First-principles data

With r2SCAN, we obtain for Al2Pd2MgCa [P-3m1] an average volume per atom of 19.4 Å³ per atom. Calculations on Hg2AgBSe2S2 [Pmn21] with r2SCAN yield an average volume per atom of 22.4 Å³ per atom.